DFT results

formula  case  functional  remark  result
Si0.5Ge0.5(100)-2×1 with one F saturating the dangling bond of each dimer atom  etch step (*Si)GeF3 + *Ge-F → *Si + *Ge + GeF4(g) (GeF4 leaving, with a neighbour's F; once the site has reacted with 2 F2), at the Ge that starts bonded to F at 1.70, F at 1.76, F at 1.76, F at 2.27 and Si at 2.37 Å, whose 2.37 Å bond breaks, 1.22 nm² cell  RPBE//r2SCAN+rVV10  r2SCAN+rVV10 missed its lab check on barriers; a higher saddle may lie on the way; one random arrangement of the alloy; the saddle covers only a later part of the step  reaction barrier 1.13 eV; max(E_later − E_earlier) over all pairs of states on the reaction pathway, desorption included 1.13 eV
amorphous SiO2 surface bearing 4.1 OH groups per nm²  reaction O-H* + O-V(NMe2)3* → (O)2V(NMe2)2* + HNMe2 (later ligand exchange; following O-H* + V(NMe2)4 → O-V(NMe2)3* + HNMe2; the grafted V is bonded to one O of the surface), slab model with a 1.45 nm² lateral cell  HSE06-D3(BJ)//r2SCAN+rVV10  r2SCAN+rVV10 missed its lab check on barriers; a higher saddle may lie on the way; one patch of a glass that a learned potential made  activation energy Ea 0.65 eV; ΔE‡_rev (adsorbed products) 0.50 eV; max(Ej − Ei) over all states i and later states j of the reaction path, including the desorbed state 0.75 eV
hydroxylated α-Al2O3(0001) slab carrying 5.1 terminal OH and 5.1 bridging OH groups per square nanometre  reaction O-H* + Si2Cl6 → O-Si(SiCl3)Cl2* + HCl (first ligand exchange; SiCl3 = trichlorosilyl), simulation box cross-sectional area: 1.37 nm2  RPBE//r2SCAN+rVV10  r2SCAN+rVV10 missed its lab check on barriers; a higher saddle may lie on the way  transition-state energy above the adsorbed reactants 0.28 eV; ΔETS (vs. separated reactants) 1.10 eV; ΔE‡_rev (adsorbed products → TS) 0.63 eV; overall barrier Eb (biggest climb from any state to a downstream state, up to and including desorption) 1.10 eV
Ge(111) whose top-layer Ge atoms each carry one F  etch step (*Ge)2GeF2 + Cl2(g) → (*Ge)GeClF2 + *GeCl (Cl2 breaking the Ge-Ge back bond; once the site has reacted with 1 F2), periodic surface cell, 1.25 nm² in area  RPBE//r2SCAN+rVV10  r2SCAN+rVV10 missed its lab check on barriers; a lower path may exist; an adsorbed atom starts beneath the surface  ΔE‡ relative to the adsorbed state 0.77 eV; ΔETS (relative to the separated reactants) 0.97 eV; Ea,overall (largest rise from any state to a later one) 0.97 eV
slab of Si(110) whose top-layer atoms are each capped with one H  etch step (*Si)(*SiH)Si(OH)2 + H2O(g) → (*Si)Si(OH)3 + *SiH2 (H2O breaking the Si-Si chain bond; once the site has reacted with 1 H2O), simulation box with 1.25 nm² in-plane area  HSE06-D3(BJ)//r2SCAN+rVV10  r2SCAN+rVV10 missed its lab check on barriers  intrinsic activation barrier (referenced to the adsorbed reactants) 1.77 eV; ΔETS vs. isolated reactants 1.31 eV; energy barrier for the reverse reaction 1.50 eV
otherwise clean GaSb(110)  reaction C(CH3)3* → H* + CH2C(CH3)2(g) (β-hydride elimination; the group's β H atom goes to a surface Sb atom that is bonded to its site) at two bonded surface atoms (Ga-C(CH3)3 and bare Sb), 1.58 nm² cell  r2SCAN+rVV10  not checked against measurements; a lower path may exist  Ea from the start of the path 1.86 eV; ΔE‡_rev (adsorbed products) 0.53 eV
clean anatase TiO2(101) surface  reaction ZnEt* → Zn* + Et* (further dissociation; following ZnEt2 → ZnEt* + Et*; the grafted Zn is bonded to two O of the surface), slab model with a 1.16 nm² lateral cell  r2SCAN+rVV10  not checked against measurements; a lower path may exist  activation energy Ea 1.38 eV; activation energy for the back reaction 0.01 eV
(0001) face of beta-Si3N4 carrying 6.0 NH2 and 6.0 NH groups per square nanometer  etch step (*N)2(*NH)Si(CH3) + HF(g) + H2O(g) → (*N)2(*NH)SiF + CH4(g) + H2O(g) (HF replacing CH3, with H2O as the proton's relay), simulation box with 1.50 nm² in-plane area  rev-vdW-DF2//r2SCAN+rVV10  r2SCAN+rVV10 missed its lab check on barriers; a proton is already shared or passed in the adsorbed state  intrinsic activation barrier (referenced to the adsorbed reactants) 2.00 eV
hydroxylated β-Ga2O3(010) surface (5.8 terminal OH nm⁻², 5.8 bridging OH nm⁻²)  reaction O-GaEt2* + H2O2 → O-GaEt(OEt)* + H2O (oxidant's insertion; following O-H* + GaEt3 → O-GaEt2* + C2H6; the grafted Ga is bonded to one O and one OH of the surface), slab model with a 1.37 nm² lateral cell  RPBE//r2SCAN+rVV10  not checked against measurements; a higher saddle may lie on the way; a lower path may exist; a structure isn't fully relaxed; the barrier may be largely the molecule's release from another site  transition-state energy relative to the adsorbed state 1.04 eV; energy of the transition state above the separated reactants 0.86 eV; ΔE‡_rev (adsorbed products) 4.80 eV
bare bixbyite In2O3(111)  ligand transfer O* + TaF5 → O-TaF4* + F*, which hands F to a top In atom (originally bonded to 5 O), 1.78 nm² cell  r2SCAN+rVV10  not checked against measurements; a higher saddle may lie on the way; the barrier may be largely the molecule's release from another site; the ligand ends on another atom  ΔE‡ relative to the adsorbed state 1.15 eV; ΔETS (relative to the separated reactants) -1.73 eV; energy barrier for the back reaction 0.58 eV; Ea,overall (largest rise from any state to a later one) 1.15 eV
otherwise clean InN(11-20)  reaction C2H5* + H* → C2H6(g) (recombinative desorption) at two bonded surface atoms (In-C2H5 and N-H), 1.40 nm² cell  HSE06-D3(BJ)//r2SCAN+rVV10  r2SCAN+rVV10 missed its lab check on barriers  activation energy Ea 1.89 eV; reverse barrier from an intermediate 1.65 eV
bare ZrO2(-111) in the monoclinic phase  reaction Ti(OiPr)4 → Ti(OiPr)3* + OiPr* (dissociative adsorption), simulation box cross-sectional area: 1.33 nm2  rev-vdW-DF2//r2SCAN+rVV10  r2SCAN+rVV10 missed its lab check on barriers; a higher saddle may lie on the way; the saddle covers only a later part of the step  transition-state energy above the adsorbed reactants 0.54 eV; ΔETS (vs. separated reactants) -2.78 eV